Simulation summary

| crystal | case | functional | remark | result |
|---|---|---|---|---|
| a free-standing (001) film of 6 cation layers cut from antipolar orthorhombic (Pbca) ZrO2 | indexed on a 10.1 × 5.3 × 5.1 Å cell, at +3% biaxial strain, bare | r2SCAN+rVV10 | not checked against measurements | separation of cation layers 1 and 2 (layer 1 outermost, mean of the two faces) 2.565 Å; separation of cation layers 2 and 3 (layer 1 outermost, mean of the two faces) 2.519 Å; separation of cation layers 3 and 4 (layer 1 outermost, mean of the two faces) 2.502 Å |
| free-standing α-Ga2O3(01-12) slab (corundum, R-3c) with 14 cation layers | indexed on a 5.0 × 5.0 × 13.4 Å cell, bare | r2SCAN+rVV10 | not checked against measurements | separation of cation layers 1 and 2 (layer 1 outermost, mean of the two faces) 1.378 Å; separation of cation layers 2 and 3 (layer 1 outermost, mean of the two faces) 2.168 Å; separation of cation layers 3 and 4 (layer 1 outermost, mean of the two faces) 1.514 Å; separation of cation layers 4 and 5 (layer 1 outermost, mean of the two faces) 2.104 Å; separation of cation layers 5 and 6 (layer 1 outermost, mean of the two faces) 1.531 Å; separation of cation layers 6 and 7 (layer 1 outermost, mean of the two faces) 2.103 Å |
| a free-standing (-101) film of 8 cation layers cut from monoclinic (P21/c) Hf0.5Zr0.5O2 | Hf and Zr in alternate planes, with 3 × (O replaced by NH) on each face per 35 Å² cell | r2SCAN+rVV10 | not checked against measurements | separation of cation layers 1 and 2 (layer 1 outermost, mean of the two faces) 1.569 Å; separation of cation layers 2 and 3 (layer 1 outermost, mean of the two faces) 2.015 Å; separation of cation layers 3 and 4 (layer 1 outermost, mean of the two faces) 2.009 Å; separation of cation layers 4 and 5 (layer 1 outermost, mean of the two faces) 1.990 Å |
| freestanding (100)-oriented HfO2 thin film 6 cation layers thick, cut from the ferroelectric orthorhombic Pca2_1 phase | polar axis c, with 1 × (3 O replaced by 2 N) on each face per 25 Å² cell | r2SCAN+rVV10 | not checked against measurements | separation of cation layers 1 and 2 (layer 1 outermost, mean of the two faces) 2.428 Å; separation of cation layers 2 and 3 (layer 1 outermost, mean of the two faces) 2.591 Å; separation of cation layers 3 and 4 (layer 1 outermost, mean of the two faces) 2.610 Å |